{"formula": "InKO₂", "sg": "P6₃/mmc", "xc": "MACE-MPA-0+D3(BJ) (machine-learned potential)", "remark": "without LO-TO splitting", "maximum zone-center phonon frequency (no LO-TO splitting) [1/cm]": 493}
{"formula": "VZr₃Se₈", "sg": "R-3m", "xc": "rVV10", "remark": "without LO-TO splitting", "maximum zone-center phonon frequency (no LO-TO splitting) [1/cm]": 250}
{"formula": "Fe2Pd5", "sg": "C2/c", "xc": "EAM (force field)", "remark": "without LO-TO splitting", "maximum zone-center phonon frequency (no LO-TO splitting) [1/cm]": 225}
{"formula": "W₂Ta₅", "sg": "R-3m", "xc": "EAM (force field)", "remark": "without LO-TO splitting", "maximum zone-center phonon frequency (no LO-TO splitting) [1/cm]": 168}
{"formula": "ordered In₀.₅Al₀.₅P₀.₅Sb₀.₅", "sg": "P3m1", "xc": "DFT-PBEsol", "remark": "without LO-TO splitting", "maximum zone-center phonon frequency (no LO-TO splitting) [1/cm]": 403}
{"formula": "LaPd4In2", "sg": "I4/mmm", "xc": "MACE-MPA-0 (machine-learned potential)", "remark": "without LO-TO splitting", "maximum zone-center phonon frequency (no LO-TO splitting) [1/cm]": 204}
{"formula": "Pd6Ge2As", "sg": "P-62m", "xc": "PET-OMat-S (machine-learned potential)", "remark": "without LO-TO splitting", "maximum zone-center phonon frequency (no LO-TO splitting) [1/cm]": 217}
{"formula": "Sc₃Te₄", "sg": "C2/m", "xc": "PET-MAD-S 1.6 (machine-learned potential)", "remark": "without LO-TO splitting", "maximum zone-center phonon frequency (no LO-TO splitting) [1/cm]": 249}
{"formula": "TaTi₄N₄", "sg": "I4/m", "xc": "DFT-PBEsol", "remark": "without LO-TO splitting", "maximum zone-center phonon frequency (no LO-TO splitting) [1/cm]": 627}
{"formula": "Hf4MnRh3", "sg": "P4/mmm", "xc": "MACE-MPA-0 (machine-learned potential)", "remark": "without LO-TO splitting", "maximum zone-center phonon frequency (no LO-TO splitting) [1/cm]": 204}
{"formula": "HfZr2Ti2N5", "sg": "I4mm", "xc": "SevenNet-l3i5 (machine-learned potential)", "remark": "without LO-TO splitting", "maximum zone-center phonon frequency (no LO-TO splitting) [1/cm]": 573}
{"formula": "Hf2Rh6C", "sg": "Fm-3m", "xc": "PET-OMAD-S (machine-learned potential)", "remark": "without LO-TO splitting", "maximum zone-center phonon frequency (no LO-TO splitting) [1/cm]": 570}
{"formula": "Ag2SnSe3", "sg": "Imm2", "xc": "PET-OMat-S (machine-learned potential)", "remark": "without LO-TO splitting", "maximum zone-center phonon frequency (no LO-TO splitting) [1/cm]": 222}
{"formula": "InCuCoNb", "sg": "F-43m", "xc": "MACE-MPA-0 (machine-learned potential)", "remark": "without LO-TO splitting", "maximum zone-center phonon frequency (no LO-TO splitting) [1/cm]": 183}
{"formula": "OsCrKO₆", "sg": "P312", "xc": "DFT-PBEsol", "remark": "not the ground state; doubtful; without LO-TO splitting", "maximum zone-center phonon frequency (no LO-TO splitting) [1/cm]": 730}
{"formula": "MnCs₂F₂Cl₄", "sg": "I4/mmm", "xc": "PET-OMat-S (machine-learned potential)", "remark": "without LO-TO splitting", "maximum zone-center phonon frequency (no LO-TO splitting) [1/cm]": 600}
{"formula": "NbMnAs", "sg": "P-62m", "xc": "PET-OMat-S (machine-learned potential)", "remark": "not the ground state; without LO-TO splitting", "maximum zone-center phonon frequency (no LO-TO splitting) [1/cm]": 286}
{"formula": "Al₃Pd₂Nb", "sg": "P4/mmm", "xc": "PET-OMat-S (machine-learned potential)", "remark": "without LO-TO splitting", "maximum zone-center phonon frequency (no LO-TO splitting) [1/cm]": 310}
{"formula": "ordered ZnW₀.₅Mo₀.₅N₂", "sg": "P-6m2", "xc": "DFT-PBEsol", "remark": "without LO-TO splitting", "maximum zone-center phonon frequency (no LO-TO splitting) [1/cm]": 725}
{"formula": "Al8Si", "sg": "I4/mmm", "xc": "PET-OMat-S (machine-learned potential)", "remark": "without LO-TO splitting", "maximum zone-center phonon frequency (no LO-TO splitting) [1/cm]": 299}
{"formula": "GaCuMn", "sg": "P-62m", "xc": "DFT-PBEsol", "remark": "without LO-TO splitting", "maximum zone-center phonon frequency (no LO-TO splitting) [1/cm]": 250}
{"formula": "Zr₂Hf₃C₂N₃", "sg": "I4mm", "xc": "DFT-PBEsol", "remark": "without LO-TO splitting", "maximum zone-center phonon frequency (no LO-TO splitting) [1/cm]": 593}
{"formula": "AlTaN₂", "sg": "P3m1", "xc": "PET-OMat-S (machine-learned potential)", "remark": "without LO-TO splitting", "maximum zone-center phonon frequency (no LO-TO splitting) [1/cm]": 889}
{"formula": "Fe7Si", "sg": "I4/mmm", "xc": "DFT-PBEsol", "remark": "without LO-TO splitting", "maximum zone-center phonon frequency (no LO-TO splitting) [1/cm]": 357}
{"formula": "Cu₂IrMg₄", "sg": "R-3m", "xc": "DFT-PBEsol", "remark": "without LO-TO splitting", "maximum zone-center phonon frequency (no LO-TO splitting) [1/cm]": 317}
{"formula": "Fr2NbSeBr5", "sg": "I4mm", "xc": "PET-MAD-S 1.6+D3(BJ) (machine-learned potential)", "remark": "without LO-TO splitting", "maximum zone-center phonon frequency (no LO-TO splitting) [1/cm]": 340}
{"formula": "Zn₃AuSr", "sg": "I4mm", "xc": "DFT-PBEsol", "remark": "without LO-TO splitting", "maximum zone-center phonon frequency (no LO-TO splitting) [1/cm]": 175}
{"formula": "Ag₅Pd₂", "sg": "C2/c", "xc": "PET-OMat-S (machine-learned potential)", "remark": "without LO-TO splitting", "maximum zone-center phonon frequency (no LO-TO splitting) [1/cm]": 173}
{"formula": "RhAsTe", "sg": "Pca2₁", "xc": "PET-OMAD-S+D3(BJ) (machine-learned potential)", "remark": "without LO-TO splitting", "maximum zone-center phonon frequency (no LO-TO splitting) [1/cm]": 261}
{"formula": "Al₄CuNi₂", "sg": "Amm2", "xc": "PET-OMat-S (machine-learned potential)", "remark": "without LO-TO splitting", "maximum zone-center phonon frequency (no LO-TO splitting) [1/cm]": 335}
{"formula": "Cu₆Ni₅", "sg": "C2/m", "xc": "SevenNet-0 (machine-learned potential)", "remark": "without LO-TO splitting", "maximum zone-center phonon frequency (no LO-TO splitting) [1/cm]": 238}
{"formula": "BiTeSe₄", "sg": "P2/m", "xc": "rVV10", "remark": "without LO-TO splitting", "maximum zone-center phonon frequency (no LO-TO splitting) [1/cm]": 189}